TiN(111)/o-Hf0.5Zr0.5O2/TiN(111) heterostructure with extra O at an areal density of 5.6 nm⁻², O atom (bonded to 3 Ti at 2.18 to 2.19 Å and 2 Zr at 2.27 to 2.36 Å; 2.9 Å from the defect's centre; 1.3 Å outside the electrode's outer plane that the polarization points away from) at H on O's site (1.2 Å outside the electrode's outer plane that the polarization points away from) in a stack by PBEsol ΔSCF on r²SCAN geometries (remark: atoms' shifts narrowly missed their lab check; one small model of the interface; the oxide has a head-to-head domain wall) -> O 1s core-level shift relative to the same atom in the defect-free structure 0.08 eV, O 1s ΔBE, initial-state part (with defect minus without, same atom) 0.11 eV, screening part of the defect-induced O 1s core-level shift (same atom, with vs. without the defect) -0.03 eV
amorphous Al2O3 on amorphous InGaZn4O7, O atom (bonded to 1 Al at 1.81 Å, 1 Ga at 1.92 Å and 2 Zn at 1.96 to 2.26 Å; 2.8 Å from the defect's centre; 0.3 Å into the amorphous Al2O3 from the interface) at an O vacancy with added N (charge -1; 0.9 Å into the amorphous InGaZn4O7 from the interface) in a stack by PBEsol ΔSCF on HSE06 geometries (remark: atoms' shifts narrowly missed their lab check; one small model of the interface) -> O 1s core-level shift relative to the same atom in the defect-free structure -0.87 eV, O 1s ΔBE, initial-state part (with defect minus without, same atom) -0.92 eV, screening part of the defect-induced O 1s core-level shift (same atom, with vs. without the defect) 0.05 eV
amorphous Ga2O3, O atom (neighbours Ga at 1.80 Å (which has 3 O), Ga at 1.83 Å (4 O), Ga at 2.17 Å (5 O); 2.6 Å from the defect) at an O vacancy holding two H (charge 0; as two H on metals; the missing O was bonded to 3 Ga; nearest metals Ga at 1.8 Å, Ga at 1.9 Å, Ga at 2.0 Å, Ga at 2.8 Å and Ga at 3.2 Å) by r²SCAN ΔSCF (remark: not checked against measurements; a learned potential made the glass) -> O 1s chemical shift in binding energy, referenced to the average of all O sites in the defect-free film -0.23 eV
amorphous Al2O3 on amorphous InGa3Zn2O8, O atom (bonded to 1 Al at 1.77 Å, 1 Zn at 1.94 Å and 1 In at 2.14 Å; 2.5 Å from the defect's centre; 1.8 Å into the amorphous InGa3Zn2O8 from the interface) at N on O's site with added H (charge 0; 1.0 Å into the amorphous InGa3Zn2O8 from the interface) in a stack by HSE06 ΔSCF (remark: atoms' shifts narrowly missed their lab check; one small model of the interface) -> O 1s binding energy shift relative to the average inside the defect-free amorphous InGa3Zn2O8 -0.68 eV
SiO2 on (11-20) 4H-SiC, O atom (bonded to 2 Si at 1.64 to 1.65 Å with an angle of 139°; 2.1 Å from the defect's centre; 1.1 Å into the amorphous SiO2 from the interface) at a Si vacancy (charge -2; 0.7 Å into the 4H-SiC from the interface) in a stack by PBEsol ΔSCF on HSE06 geometries (remark: atoms' shifts narrowly missed their lab check; one small model of the interface; atoms move off their sites; not converged with the cell's size) -> O 1s core-level shift relative to the same atom in the defect-free structure -0.85 eV, O 1s ΔBE, initial-state part (with defect minus without, same atom) -1.10 eV, screening part of the defect-induced O 1s core-level shift (same atom, with vs. without the defect) 0.25 eV
non-crystalline In–Ga–Zn oxide with [In]:[Ga]:[Zn] = 2:3:1, O atom (neighbours Ga at 1.89 Å (which has 4 O), Ga at 1.97 Å (4 O), In at 2.20 Å (5 O); 1.97 Å from the defect) at an O vacancy (charge +2; the missing O was bonded to 1 In and 2 Ga; nearest metals Ga at 2.0 Å, In at 2.0 Å, Ga at 3.0 Å, Ga at 3.1 Å and Ga at 3.5 Å) by LAK ΔSCF on r²SCAN geometries (remark: not checked against measurements; a learned potential made the glass; without the cell's charged background, about 0.2 eV higher per unit of positive charge) -> O 1s chemical shift in binding energy, referenced to the average of all O sites in the defect-free film 0.69 eV
amorphous ZrO2 on amorphous Al2O3, O atom (bonded to 1 Al at 1.75 Å and 2 Zr at 2.09 to 2.13 Å; 2.3 Å from the defect's centre; 0.4 Å into the amorphous Al2O3 from the interface) at an O vacancy (charge 0; 2.0 Å into the amorphous Al2O3 from the interface) in a stack by HSE06 ΔSCF (remark: atoms' shifts narrowly missed their lab check; one small model of the interface) -> O 1s core-level shift relative to the same atom in the defect-free structure 0.20 eV
non-crystalline In–Ga–Zn oxide with [In]:[Ga]:[Zn] = 1:2:1, O atom (neighbours Ga at 1.81 Å (which has 4 O), Ga at 1.86 Å (4 O), In at 2.25 Å (4 O); 2.67 Å from the defect) at an O vacancy holding one H (charge -1; as H on metal; the missing O was bonded to 1 In, 1 Ga and 1 Zn; nearest metals Zn at 1.7 Å, Ga at 1.9 Å, In at 2.6 Å, Ga at 3.0 Å and Ga at 3.4 Å) by r²SCAN ΔSCF (remark: not checked against measurements; a learned potential made the glass; it may ionize in a larger cell; metals trap two of the electrons, and in HSE06 such forms are almost never as stable as charge +1; without the cell's charged background, about 0.2 eV higher per unit of positive charge) -> O 1s chemical shift in binding energy, referenced to the average of all O sites in the defect-free film -0.14 eV
rutile GeO2, hydrogen–gallium complex (H(i)–Ga(Ge)), charge 0, atom: O with 1 H at 0.99 Å, 2 Ge at 1.98 to 2.01 Å and 1 Ga at 2.06 Å, 1.0 Å from the defect by PBEsol ΔSCF on r²SCAN geometries (remark: such values missed their lab check) -> O 1s core-level binding energy shift from the defect-free crystal 1.55 eV
non-crystalline In–Ga–Zn oxide with [In]:[Ga]:[Zn] = 10:1:1, O atom (of a hydroxyl; neighbours In at 2.17 Å (which has 6 O), In at 2.27 Å (5 O), Zn at 2.34 Å (5 O); H at 0.986 Å; 0.99 Å from the defect) at interstitial H (charge -1; as a hydroxyl; nearest metals Ga at 2.4 Å, In at 2.6 Å, In at 2.7 Å, In at 2.7 Å and In at 3.2 Å) by HSE06 ΔSCF on r²SCAN geometries (remark: a learned potential made the glass; metals trap two of the electrons, and in HSE06 such forms are almost never as stable as charge +1; includes a lasting rearrangement of the glass; without the cell's charged background, about 0.2 eV higher per unit of positive charge) -> O 1s chemical shift in binding energy, referenced to the average of all O sites in the defect-free film 1.01 eV
non-crystalline In–Ga–Zn oxide with [In]:[Ga]:[Zn] = 1:4:1, O atom (of a hydroxyl; neighbours Ga at 2.00 Å (which has 5 O), Zn at 2.00 Å (4 O), Zn at 2.12 Å (4 O); H at 0.981 Å; 0.98 Å from the defect) at interstitial H (charge -1; as a hydroxyl; nearest metals Zn at 2.4 Å, Ga at 2.5 Å, Zn at 2.6 Å, Ga at 2.6 Å and In at 3.1 Å) by HSE06 ΔSCF on r²SCAN geometries (remark: a learned potential made the glass; metals trap two of the electrons, and in HSE06 such forms are almost never as stable as charge +1; includes a lasting rearrangement of the glass; without the cell's charged background, about 0.2 eV higher per unit of positive charge) -> O 1s chemical shift in binding energy, referenced to the average of all O sites in the defect-free film 1.09 eV
Si4O5N2 on Si(001), O atom (bonded to 3 Si at 1.73 to 1.80 Å; 0.2 Å from the defect's centre; 2.0 Å into the amorphous Si4O5N2 from the interface) at an N vacancy (charge +1; 1.9 Å into the amorphous Si4O5N2 from the interface) in a stack by HSE06 ΔSCF (remark: atoms' shifts narrowly missed their lab check; one small model of the interface; atoms move off their sites) -> O 1s core-level shift relative to the same atom in the defect-free structure 1.99 eV
a-InGaO (In:Ga = 3:1), O atom (of a hydroxyl; neighbours In at 2.24 Å (which has 6 O), In at 2.28 Å (5 O), In at 2.33 Å (6 O); H at 1.004 Å; 1.0 Å from the defect) at interstitial H (charge +1; as a hydroxyl; nearest metals In at 2.6 Å, In at 2.6 Å, In at 2.6 Å, In at 2.8 Å and In at 3.2 Å) by LAK ΔSCF on r²SCAN geometries (remark: a learned potential made the glass; includes a lasting rearrangement of the glass; without the cell's charged background, about 0.2 eV higher per unit of positive charge) -> O 1s chemical shift in binding energy, referenced to the average of all O sites in the defect-free film 1.07 eV
monoclinic HfO2(010) between TiN(001) electrodes with 3.7 more O per nm², O atom (bonded to 1 Ti at 1.87 Å and 2 Hf at 2.07 to 2.27 Å; 2.0 Å from the defect's centre; 2.1 Å into the monoclinic HfO2(010) from the electrode's outer plane) at a Ti vacancy (in the electrode's outer plane) in a stack by PBEsol ΔSCF on r²SCAN geometries (remark: atoms' shifts narrowly missed their lab check; one small model of the interface; includes a wider rearrangement of the stack; atoms move off their sites) -> O 1s core-level shift relative to the same atom in the defect-free structure 0.44 eV, O 1s ΔBE, initial-state part (with defect minus without, same atom) 0.35 eV, screening part of the defect-induced O 1s core-level shift (same atom, with vs. without the defect) 0.09 eV
model 2 of the amorphous SiO2/amorphous InGaZnO4 heterostructure, O atom (bonded to 1 H at 0.96 Å, 1 Si at 1.68 Å and 1 In at 2.39 Å; bonded to the added H; 2.0 Å into the amorphous SiO2 from the interface) at interstitial H (charge +1; 2.8 Å into the amorphous SiO2 from the interface) in a stack by PBEsol ΔSCF on HSE06 geometries (remark: atoms' shifts narrowly missed their lab check; one small model of the interface; includes this model's interface dipole) -> O 1s binding energy shift relative to the average inside the defect-free amorphous InGaZnO4 3.39 eV, O 1s core-level shift in the initial-state approximation, relative to the average for atoms inside the amorphous InGaZnO4 in the absence of the defect 1.72 eV, final-state contribution to the O 1s core-level shift relative to the mean line inside defect-free amorphous InGaZnO4 1.67 eV
amorphous Ga-Zn oxide (Ga:Zn = 1:2), O atom (of those within 4 Å) whose 1s level changes most at an O vacancy holding two H (charge 0) by LAK ΔSCF on r²SCAN geometries (remark: not checked against measurements; a learned potential made the glass; some sites include a lasting rearrangement of the glass) -> mean O 1s core-level binding-energy shift over 7 sites (relative to the O mean in the defect-free film) -0.21 eV, O 1s core-level binding energy shift relative to the O average in the defect-free film (minimum over 7 sites) -1.17 eV, maximum ΔE_B(O 1s) over 7 sites, referenced to the mean for O in the defect-free film 0.23 eV, 1-standard-deviation spread of the O 1s XPS chemical shift over 7 sites 0.49 eV
Al2O3 on GaN(0001), O atom (bonded to 1 H at 0.98 Å, 2 Al at 1.97 to 2.08 Å and 1 Ga at 1.98 Å; bonded to the added H; 0.8 Å into the amorphous Al2O3 from the interface at the Ga face (0001) of GaN) at an O vacancy with added 2 H (charge +2; 0.9 Å into the amorphous Al2O3 from the interface at the Ga face (0001) of GaN) in a stack by r²SCAN ΔSCF on HSE06 geometries (remark: atoms' shifts narrowly missed their lab check; one small model of the interface; the glass has partly ordered) -> O 1s core-level shift relative to the same atom in the defect-free structure 3.39 eV
1L WSe2 covered by amorphous HfO2, O atom (bonded to 1 H at 0.97 Å and 3 Hf at 2.10 to 2.67 Å; bonded to the added H; 2.7 Å into the amorphous HfO2 from the interface) at interstitial H (charge +1; 1.7 Å into the amorphous HfO2 from the interface) in a stack by PBEsol ΔSCF on HSE06+D3(BJ) geometries (remark: atoms' shifts narrowly missed their lab check; one small model of the interface; includes a wider rearrangement of the stack) -> O 1s core-level shift relative to the same atom in the defect-free structure 1.88 eV, O 1s ΔBE, initial-state part (with defect minus without, same atom) 1.09 eV, screening part of the defect-induced O 1s core-level shift (same atom, with vs. without the defect) 0.79 eV
amorphous Al2O3 on bixbyite In2O3(001), O atom (bonded to 1 H at 0.99 Å and 2 In at 2.26 to 2.30 Å; bonded to the added H; 4.5 Å into the bixbyite In2O3 from the interface) at Mg on In's site with added H (charge 0; 3.8 Å into the bixbyite In2O3 from the interface) in a stack by r²SCAN ΔSCF on HSE06 geometries (remark: atoms' shifts narrowly missed their lab check; one small model of the interface) -> O 1s core-level shift relative to the same atom in the defect-free structure 1.55 eV
monoclinic ZrO2 [P21/c], Hf on Zr's site next to Y on Zr's site, charge -1, atom: O with 2 Zr at 2.14 to 2.22 Å, 1 Hf at 2.18 Å and 1 Y at 2.25 Å, 2.2 Å from the defect by PBEsol ΔSCF on r²SCAN geometries (remark: such values missed their lab check) -> O 1s XPS chemical shift vs. the equivalent site in the defect-free crystal -0.26 eV, O 1s core-level binding energy shift relative to the average over O sites in the perfect crystal -0.03 eV
ZrSiO4 [I41/amd], F on O's site next to a vacancy of O, charge +3, atom: O with 2 Si at 1.69 to 1.72 Å and 2 Zr at 2.38 to 2.53 Å, 1.7 Å from the defect by PBEsol ΔSCF on r²SCAN geometries (remark: such values missed their lab check) -> O 1s core-level binding energy shift from the defect-free crystal 2.78 eV
HfO2 on InGa3Zn2O8 (both amorphous), O atom (bonded to 1 Zn at 1.97 Å and 3 Hf at 2.00 to 2.58 Å; 3.6 Å from the defect's centre; 1.6 Å into the amorphous HfO2 from the interface) at an O vacancy (charge +2; 1.1 Å into the amorphous HfO2 from the interface) in a stack by HSE06 ΔSCF (remark: atoms' shifts narrowly missed their lab check; one small model of the interface; includes a wider rearrangement of the stack) -> O 1s core-level shift relative to the same atom in the defect-free structure 0.70 eV
non-crystalline In–Ga–Zn oxide with [In]:[Ga]:[Zn] = 3:2:1, O atom (neighbours Ga at 1.88 Å (which has 4 O), Ga at 2.01 Å (5 O), In at 2.13 Å (5 O), In at 2.45 Å (5 O); 3.39 Å from the defect) at an O vacancy (charge 0; the missing O was bonded to 1 In, 1 Ga and 2 Zn; nearest metals In at 1.7 Å, Zn at 1.9 Å, Zn at 2.2 Å, Ga at 2.6 Å and In at 3.6 Å) by r²SCAN ΔSCF (remark: not checked against measurements; a learned potential made the glass; includes a lasting rearrangement of the glass) -> O 1s chemical shift in binding energy, referenced to the average of all O sites in the defect-free film 0.82 eV
α-quartz SiO2(0001) with a geminal silanol density of 9.7 nm⁻², O atom (in a molecule with no bond to the surface; bonded to H and C; accepting an H bond from O, donating an H bond to O) of intact adsorbed iPrOH, coverage 0.70 × 10¹⁴ cm⁻² by HSE06 ΔSCF on r²SCAN+rVV10 geometries (remark: not checked against measurements) -> O 1s core-level shift (CLS) vs. O bonded to H and C in gas-phase iPrOH -0.28 eV
hydroxylated α-Al2O3(0001) (15.3 bridging OH/nm²), O atom (in a molecule with no bond to the surface; bonded to H and P; donating an H bond to O; one of 2 alike) of intact adsorbed BuPO3H2, coverage 0.73 × 10¹⁴ cm⁻² by r²SCAN ΔSCF on r²SCAN+rVV10 geometries (remark: not checked against measurements) -> core-level O 1s binding-energy shift (relative to O bonded to H and P in gaseous BuPO3H2) -2.72 eV, initial-state part of the O 1s shift (relative to O bonded to H and P in gaseous BuPO3H2) -1.36 eV, final-state (screening) part of the O 1s shift (relative to O bonded to H and P in gaseous BuPO3H2) -1.36 eV
monoclinic HfO2(010) between Mo(110) electrodes with 5.6 more O per nm², O atom (bonded to 2 Hf at 2.10 to 2.11 Å and 2 Mo at 2.12 to 2.18 Å; 2.6 Å from the defect's centre; 1.7 Å into the monoclinic HfO2(010) from the electrode's outer plane) at interstitial O (1.5 Å outside the electrode's outer plane) in a stack by LAK ΔSCF on r²SCAN geometries (remark: atoms' shifts narrowly missed their lab check; one small model of the interface) -> O 1s core-level shift relative to the same atom in the defect-free structure -0.13 eV
cubic Y2O3 [Ia-3, No. 206], vacancy–nitrogen complex (VY–NO), charge +2, on the Y site with 6 O at 2.25 to 2.33 Å, atom: O with 1 N at 1.27 Å and 3 Y at 2.53 to 2.83 Å, 1.3 Å from the defect by r²SCAN ΔSCF (remark: such values missed their lab check; less sure, as charge may have moved towards the hole) -> O 1s core-level binding energy shift from the defect-free crystal 4.55 eV, core-hole screening component of the oxygen 1s XPS chemical shift vs. the defect-free crystal -0.06 eV
clean (0001) surface of hexagonal La2O3, surface O atom (bonded to H and 3 La; 0.5 Å above the adsorbate-free surface's top heavy atom) beside reacted HF (split into F (on La) and H (on O)), coverage 0.83 × 10¹⁴ cm⁻² by r²SCAN ΔSCF on r²SCAN+rVV10 geometries (remark: its lab check passed, but had no case like this; the substrate's O line converged slowly; other products may be lower; a little less sure, as it converged slowly) -> O 1s relative binding energy (substrate line set to zero) 2.73 eV, final-state contribution to the O 1s core-level shift relative to the substrate peak 1.41 eV
a-GaZnO (Ga:Zn = 1:5), O atom (of a hydroxyl; neighbours Ga at 1.91 Å (which has 4 O), Zn at 2.08 Å (4 O), Zn at 2.18 Å (5 O); H at 0.971 Å; 0.97 Å from the defect) at interstitial H (charge -1; as a hydroxyl; nearest metals Ga at 2.4 Å, Zn at 2.6 Å, Zn at 2.7 Å, Zn at 2.8 Å and Zn at 2.8 Å) by r²SCAN ΔSCF (remark: a learned potential made the glass; metals trap two of the electrons, and in HSE06 such forms are almost never as stable as charge +1; includes a lasting rearrangement of the glass; without the cell's charged background, about 0.2 eV higher per unit of positive charge) -> O 1s chemical shift in binding energy, referenced to the average of all O sites in the defect-free film 1.83 eV
a-InZnO (In:Zn = 1:5), O atom (neighbours Zn at 1.95 Å (which has 4 O), Zn at 1.98 Å (4 O), In at 2.13 Å (5 O), In at 2.28 Å (5 O); 2.48 Å from the defect) at an O vacancy (charge 0; the missing O was bonded to 2 In and 2 Zn; nearest metals Zn at 1.7 Å, In at 1.9 Å, In at 2.3 Å, Zn at 2.3 Å and Zn at 2.9 Å) by r²SCAN ΔSCF (remark: not checked against measurements; a learned potential made the glass; it may ionize in a larger cell) -> O 1s chemical shift in binding energy, referenced to the average of all O sites in the defect-free film 0.16 eV
HfO2 on InGaZn4O7 (both amorphous), O atom (bonded to 3 Hf at 2.02 to 2.23 Å; 0.6 Å from the defect's centre; 3.7 Å into the amorphous HfO2 from the interface) at an O vacancy (charge +2; 3.7 Å into the amorphous HfO2 from the interface) in a stack by r²SCAN ΔSCF on HSE06 geometries (remark: atoms' shifts narrowly missed their lab check; one small model of the interface; includes a wider rearrangement of the stack; atoms move off their sites; the defect has rebonded away from its first site) -> O 1s binding energy shift relative to the average inside the defect-free amorphous HfO2 0.66 eV
monoclinic HfO2(001) on amorphous SiO2, O atom (bonded to 3 Si at 1.77 to 1.88 Å; 2.2 Å from the defect's centre; 2.6 Å into the amorphous SiO2 from the interface) at an O vacancy (charge +2; 4.6 Å into the amorphous SiO2 from the interface) in a stack by PBEsol ΔSCF on HSE06 geometries (remark: atoms' shifts narrowly missed their lab check; one small model of the interface; includes this model's interface dipole) -> O 1s core-level shift relative to the mean binding energy inside the defect-free monoclinic HfO2 4.30 eV, initial-state contribution to the O 1s core-level shift relative to the average line inside defect-free monoclinic HfO2 3.33 eV, O 1s core-level shift due to final-state effects, taking as reference the mean line inside the defect-free monoclinic HfO2 layer 0.97 eV